First-principles data

At the r²SCAN+rVV10 level, Tl3BSe3 in P21/m shows a crystal density of 7.53 g cm⁻³, an energy relative to competing phases of -7 meV atom⁻¹ and a cohesive energy per atom of 3.45 eV atom⁻¹.

At the DFT-r2SCAN level, L10 PtFe shows a crystal density of 14.98 g cm⁻³, an energy relative to competing phases of -49 meV atom⁻¹, a cohesive energy per atom of 5.51 eV atom⁻¹ and a DOS(EF) of 0.62 per eV per atom. When PtFe (tetraferroplatinum, tetragonal, P4/mmm) is measured, the density is 15.16 g/cm³.

According to r²SCAN+D4, SbSF in Cc has a crystal density of 4.55 g cm⁻³.

At the DFT-r2SCAN level, monoclinic TiLi2O3 shows a crystal density of 3.46 g cm⁻³, an energy relative to competing phases of -56 meV atom⁻¹ and a cohesive energy per atom of 5.60 eV atom⁻¹. As measured, TiLi2O3 (C2/c) has a density of 3.42 g/cm³.